1. Ga substituting for Ag at the Σ9 (221)[1-10] symmetric tilt grain boundary in fcc Ag, one Ga atom per 0.51 nm² of boundary, pulled along its normal at 0 K with the lateral lattice held, 80-site bicrystal 5.8 Å across at its narrowest with boundaries 14 Å apart: PBEsol (remark: not checked against measurements; the boundary with Ga gave way in part first, so it may depend much on the loading steps; the clean boundary gave way in part first, so it may depend much on the loading steps; too small to tell from the scatter between runs) change in the ideal tensile strength from the clean boundary's -6.8 %